DFT results

| crystal | case | functional | remark | stable charge with the Fermi level at the VBM of Si0.75Ge0.25 [e] | stable charge with the Fermi level at the CBM of Si0.75Ge0.25 [e] |
|---|---|---|---|---|---|
| Pt on Si's site near the interface of SiO2 on Si0.75Ge0.25(001) strained to Si | 3.4 angstroms inside the Si0.75Ge0.25 from interface 1 | HSE06 | one site in one model; shallow levels aren't counted | 0.00 | -1 |
| N on Si's site near the interface of pseudomorphic Si0.75Ge0.25 on Si(001) | in Si0.75Ge0.25, 2.4 Å from interface 1, bonded to 4 Si atoms | TASK | one site in one model; shallow levels aren't counted | 0.00 | -1 |